Q: What does r²SCAN give for orthorhombic Cs<sub>3</sub>SnF<sub>5</sub> in Ibam?
A: The K<sub>0</sub> is 13 GPa.